Compound; Space group; Functional; Result
Mg4Au2Sn; R-3m; r²SCAN; "11 component of the elastic stiffness tensor in Voigt notation 100 GPa; 12 component of the elastic stiffness tensor in Voigt notation 57.5 GPa; 13 component of the elastic stiffness tensor in Voigt notation 39.0 GPa; 33 component of the elastic stiffness tensor in Voigt notation 73.7 GPa; 44 component of the elastic stiffness tensor in Voigt notation 21.4 GPa; 14 component of the elastic stiffness tensor in Voigt notation -14.3 GPa"
YScGe₂; #38; r²SCAN; "11 component of the elastic stiffness tensor in Voigt notation 169 GPa; 12 component of the elastic stiffness tensor in Voigt notation 74.1 GPa; 13 component of the elastic stiffness tensor in Voigt notation 23.4 GPa; 22 component of the elastic stiffness tensor in Voigt notation 163 GPa; 23 component of the elastic stiffness tensor in Voigt notation 41.9 GPa; 33 component of the elastic stiffness tensor in Voigt notation 200 GPa"